Calculated properties

| compound | symmetry | functional | shear modulus [GPa] | Young's modulus [GPa] | Poisson ratio | density [g/cm³] | hydrostatic bulk modulus [GPa] | universal anisotropy index |
|---|---|---|---|---|---|---|---|---|
| Sc4Pd3Cu | P4/mmm | r2SCAN | 43.8 | 117 | 0.33 | 6.62 | 115 | 0.05 |
| AgInGa6 | Pmm2 | r2SCAN | 17.8 | 48.8 | 0.37 | 6.98 | 59.9 | 0.43 |